DFT results

We ran r²SCAN on Sc3Sb2S in P-3m1 and found that its rigidity modulus is 48 GPa and its Young's modulus E is 120 GPa.
When VMnGa5 in Cmmm is calculated with r²SCAN, the rigidity modulus is 70 GPa and the Young's modulus E is 172 GPa.